Formula	Case	Method	Remark	Electron barrier [eV]	Hole barrier [eV]
Ga in place of Si at the interface of TiSi(010) on Si(110)	1.59×10¹⁴ per cm²	hybrid DFT (HSE06)	an idealized interface; the same calculation in r2SCAN failed its lab check	0.55	0.60
CuAl2(211) on a CdTe(110) substrate	-	r²SCAN+rVV10 with HSE06 band edges	this method failed a lab check: a barrier's change between two metals on one substrate	0.07	1.22